First-principles data

Within r²SCAN, the V_Si–C complex in dinickel silicide (Ni2Si) (Pnma) (C coordinated by 6 Ni) is found to have a shortest C-Ni interatomic distance of 1.93 Å and a d(C–V_Si) with the vacancy at the nearest ideal Si site of 0.34 Å.

Within r²SCAN, the V_Al–C complex in nickel monoaluminide (NiAl) (Pm-3m) (C surrounded by 5 Ni and 1 Al, with matrix Ni pushed off the lattice sites) is found to have a shortest C-Ni interatomic distance of 1.77 Å, a shortest C-Al interatomic distance of 2.00 Å, a d(C–V_Al) with the vacancy at the nearest ideal Al site of 1.13 Å and a d(C–nearest vacant Ni site) of 3.3 Å.